Calculated properties

tetragonal Nb2CrRh9 in P4/mmm / r²SCAN with spin–orbit coupling / magnetic anisotropy constant -0.012 MJ/m³ / magnetic anisotropy energy -0.013 meV per magnetic atom
hexagonal CaMnGe3 in P6_3/mmc / r²SCAN with spin–orbit coupling / magnetic anisotropy constant 0.052 MJ/m³ / magnetic anisotropy energy 0.030 meV per magnetic atom / magnetic anisotropy field 0.41 T / magnetic hardness parameter 0.81 / bound on the energy product 20 kJ/m³
orthorhombic Nb3MnRu4 in Pmmm / r²SCAN with spin–orbit coupling / magnetic anisotropy constant 0.19 MJ/m³ / magnetic anisotropy energy 0.15 meV per magnetic atom
orthorhombic VCrB4 in Immm / r²SCAN with spin–orbit coupling / magnetic anisotropy constant 0.0051 MJ/m³ / magnetic anisotropy energy 0.0007 meV per magnetic atom
Ti2VPd9 in P4/mmm / r²SCAN with spin–orbit coupling / magnetic anisotropy constant -0.030 MJ/m³ / magnetic anisotropy energy -0.033 meV per magnetic atom
K2AgFeCl6 in P21/c / r²SCAN with spin–orbit coupling / magnetic anisotropy constant 0.0052 MJ/m³ / magnetic anisotropy energy 0.0079 meV per magnetic atom
trigonal PbPdIrO6 in P-31c / r²SCAN with spin–orbit coupling / magnetic anisotropy constant 25.9 MJ/m³ / magnetic anisotropy energy 20 meV per magnetic atom
orthorhombic Ni13Cu3 in Amm2 / r²SCAN with spin–orbit coupling / magnetic anisotropy constant 0.052 MJ/m³ / magnetic anisotropy energy 0.0042 meV per magnetic atom
tetragonal Ti2Mn in I4/mmm / r²SCAN with spin–orbit coupling / magnetic anisotropy constant -0.089 MJ/m³ / magnetic anisotropy energy -0.0082 meV per magnetic atom
tetragonal Hf2Co2Pt in P4/mbm / r²SCAN with spin–orbit coupling / magnetic anisotropy constant -1.67 MJ/m³ / magnetic anisotropy energy -0.40 meV per magnetic atom
rhombohedral Y2CoOs3 in R-3m / r²SCAN with spin–orbit coupling / magnetic anisotropy constant 1.62 MJ/m³ / magnetic anisotropy energy 1.0 meV per magnetic atom
tetragonal FeCoNi2 in I4/mmm / r²SCAN with spin–orbit coupling / magnetic anisotropy constant 0.56 MJ/m³ / magnetic anisotropy energy 0.038 meV per magnetic atom / magnetic anisotropy field 0.88 T / magnetic hardness parameter 0.53 / bound on the energy product 502 kJ/m³ [experimental value: Fe0.25Co0.25Ni0.5 (alloy, Fm-3m): magnetic anisotropy constant 0.0004 MJ/m³ (293 K, K1; composition in %)]
rhombohedral RbV(SO4)2 in R-3 / r²SCAN with spin–orbit coupling / magnetic anisotropy constant -0.11 MJ/m³ / magnetic anisotropy energy -0.11 meV per magnetic atom
orthorhombic Co3Al in Cmcm / r²SCAN with spin–orbit coupling / magnetic anisotropy constant 0.21 MJ/m³ / magnetic anisotropy energy 0.020 meV per magnetic atom / magnetic anisotropy field 0.42 T / magnetic hardness parameter 0.41 / bound on the energy product 282 kJ/m³
GdCuOTe in P4/nmm / r²SCAN with spin–orbit coupling / magnetic anisotropy constant -0.14 MJ/m³ / magnetic anisotropy energy -0.067 meV per magnetic atom
monoclinic VAl in P2_1/m / r²SCAN with spin–orbit coupling / magnetic anisotropy constant 0.027 MJ/m³ / magnetic anisotropy energy 0.0049 meV per magnetic atom
Ba2IrO5 in Pnma / r²SCAN with spin–orbit coupling / magnetic anisotropy constant 1.31 MJ/m³ / magnetic anisotropy energy 0.98 meV per magnetic atom
monoclinic Zr2Co2Zn3 in C2/m / r²SCAN with spin–orbit coupling / magnetic anisotropy constant 0.25 MJ/m³ / magnetic anisotropy energy 0.084 meV per magnetic atom
tetragonal FePd6In in P4/mmm / r²SCAN with spin–orbit coupling / magnetic anisotropy constant -0.30 MJ/m³ / magnetic anisotropy energy -0.23 meV per magnetic atom
tetragonal K5CoPoO2 in P4/mmm / r²SCAN with spin–orbit coupling / magnetic anisotropy constant -0.47 MJ/m³ / magnetic anisotropy energy -0.76 meV per magnetic atom
tetragonal MnCoAl2 in I4/mmm / r²SCAN with spin–orbit coupling / magnetic anisotropy constant 0.15 MJ/m³ / magnetic anisotropy energy 0.045 meV per magnetic atom
tetragonal Fe5Ni4 in I4/mmm / r²SCAN with spin–orbit coupling / magnetic anisotropy constant -0.45 MJ/m³ / magnetic anisotropy energy -0.032 meV per magnetic atom
trigonal CaCrTeO6 in P-31c / r²SCAN with spin–orbit coupling / magnetic anisotropy constant 0.014 MJ/m³ / magnetic anisotropy energy 0.010 meV per magnetic atom
hexagonal Ti6MnBi2 in P-62m / r²SCAN with spin–orbit coupling / magnetic anisotropy constant 0.0004 MJ/m³ / magnetic anisotropy energy 0.0005 meV per magnetic atom
orthorhombic La2Fe9Al in Cmmm / r²SCAN with spin–orbit coupling / magnetic anisotropy constant 1.25 MJ/m³ / magnetic anisotropy energy 0.17 meV per magnetic atom / magnetic anisotropy field 2.5 T / magnetic hardness parameter 0.99 / bound on the energy product 321 kJ/m³
rhombohedral NbCo3 in R-3m / r²SCAN with spin–orbit coupling / magnetic anisotropy constant 0.079 MJ/m³ / magnetic anisotropy energy 0.0078 meV per magnetic atom / magnetic anisotropy field 0.44 T / magnetic hardness parameter 0.70 / bound on the energy product 41 kJ/m³
MgFe2SnO6 in R3 / r²SCAN with spin–orbit coupling / magnetic anisotropy constant -0.074 MJ/m³ / magnetic anisotropy energy -0.025 meV per magnetic atom
TiMn5Co6 in Immm / r²SCAN with spin–orbit coupling / magnetic anisotropy constant 0.018 MJ/m³ / magnetic anisotropy energy 0.0014 meV per magnetic atom
monoclinic La2CoAgGa in P2_1/m / r²SCAN with spin–orbit coupling / magnetic anisotropy constant 0.072 MJ/m³ / magnetic anisotropy energy 0.055 meV per magnetic atom
monoclinic Fe5Co2 in C2/m / r²SCAN with spin–orbit coupling / magnetic anisotropy constant 0.091 MJ/m³ / magnetic anisotropy energy 0.0065 meV per magnetic atom / magnetic anisotropy field 0.091 T / bound on the energy product 174 kJ/m³
tetragonal V14FeRu in P4/mmm / r²SCAN with spin–orbit coupling / magnetic anisotropy constant -0.087 MJ/m³ / magnetic anisotropy energy -0.038 meV per magnetic atom
monoclinic NaTiVF6 in C2/c / r²SCAN with spin–orbit coupling / magnetic anisotropy constant 0.053 MJ/m³ / magnetic anisotropy energy 0.020 meV per magnetic atom